We ran PBEsol on a neutral Hᵢ center in W₃TaN₄ in Pmm2 (pure-element reservoirs, 32-atom supercell) and found that its E_f is 1.65 eV.

We ran PBEsol on NiCoZr₂(010) surface in P2₁/m (t_film = 8.0 Å) and found that its γ_surf is 2.13 J/m2.

We ran r2SCAN on P substituting for Te in Ti2Te3 in R-3 (1 in 18) and found that its unit-cell edge length a is 6.757 Å, its unit cell dimension c is 18.95 Å, its average bond length at the dopant site (4 nearest neighbors) is 2.469 Å and its relative variation of the volume per atom is -1.363 %.

We ran PBEsol on VScAsPO₈ in Cm and found that its magnetic moment per atom is 0.17 Bohr magnetons per atom.

We ran r²SCAN+D3(BJ) on AlIn₂NAs₂(100) surface in I4̄m2 (t_film = 5.9 Å) and found that its γ_surf is 0.96 J/m2.

We ran vdW-DF3-opt2 on Zn₅Au₂Ca(100) surface in Immm (t_film = 9.5 Å) (remark: doubtful: it includes the strain energy of another functional's geometry) and found that its γ_surf is 0.99 J/m2.

We ran SevenNet-l3i5 (machine-learned potential) on a N_{C} center (site 1 of 2) in TiNb₂C₃ in C2/m (substituted fraction x = 1/18) and found that its substitutional energy is -1.21 eV.

When a Mg_{Co} center in full-Heusler Co₂FeGe (substituted fraction x = 1/16) is calculated with r²SCAN+rVV10 (remark: doubtful), the spin polarisation near the Fermi level is -4.20 %.

We ran PBEsol on a neutral Hᵢ center in RhBa₂ in P3̄m1 (36-site supercell) and found that its mean density of states in a window of roughly ±0.4 eV centred on E_F is 0.619 states/eV per atom.

When Zn₃Sr₂Ba₂F₁₄ in P3 is calculated with SevenNet-0+D3(BJ) (machine-learned potential), the compression modulus is 63 GPa.

We ran BLYP on Ga₂Ir₂La(100) surface in P4/nmm (t_film = 8.5 Å) (remark: doubtful: it includes the strain energy of another functional's geometry) and found that its γ_surf is 0.99 J/m2.

We ran LDA on the (101) surface of CaTaGe in P4/nmm (14.3 Å film) (remark: doubtful: it includes the strain energy of another functional's geometry) and found that its γ_surf is 1.83 J/m2.

When Ti2As in I4/mmm is calculated with BEEF-vdW, the average volume per atom is 16.1 Å^3/atom.

We ran LAK on Ni₂PdPt₂Fe₅ in P4mm (remark: doubtful: it includes the strain energy of another functional's geometry) and found that its ΔH_f is -0.18 eV/atom.

We ran HSE12s on Al₅Sc₄Mg(110) surface in P4/mmm (t_film = 8.9 Å) and found that its WF is 3.67 eV.

When PtLaMg₂(010) surface in Cmcm (t_film = 5.2 Å) is calculated with rev-vdW-DF2, the WF is 2.76 eV.

When As substituting for Sn (10-fold site) in In3Au3PdSn2 in P3m1 (1 in 8) is calculated with PET-OMat-S (machine-learned potential), the substitutional energy is 0.56 eV.

We ran PBEsol on a Mg_{Sc} center in ZnNi₃Sc₂ in P6₃/mmc (substituted fraction x = 1/12) and found that its substitutional energy is 0.50 eV.

When a P_{Ge} center (site 4 of 8) in ordered Sn₀.₁₈₇₅Si₀.₃₁₂₅Ge₀.₅ in R3m (doped with 4.17% phosphorus) is calculated with PBEsol, the mean density of states in a window of roughly ±0.4 eV centred on E_F is 0.161 states/eV per atom.

We ran r2SCAN on SnSiCo₆Ge₄ in P6/mmm (remark: doubtful) and found that its mean density of states in a window of roughly ±0.4 eV centred on E_F is 0.432 states/eV per atom.

When ZnCsAs in C2/m is calculated with HSE06, the shortest interatomic distance is 2.435 Å.

When Sn₂PN₃ in P2₁ is calculated with r2SCAN (remark: doubtful: the gap is so narrow that the bands may be crossed or inverted), the calculated bandgap is 0.03 eV.

We ran PBEsol on Cu₄NiPt₅ in P4/mmm and found that its average volume per atom is 13.2 Å^3/atom.

When ordered Hg₀.₂Zn₀.₈Te in Imm2 is calculated with Stillinger-Weber (force field), the compression modulus is 50 GPa.